Calculated properties

Compound  Space group  Functional  Formation energy per atom [eV atom⁻¹]
CdPbTe2  P3m1  DFT-PBEsol  -0.2
Al₄Ga₄Sb₅As₃  P3m1  PET-OMat-S (machine-learned potential)  -0.2
Sn₃As₄  P6₃/m  PET-OMat-S (machine-learned potential)  0.1
PtGeAs  F-43m  MACE-MPA-0 (machine-learned potential)  -0.3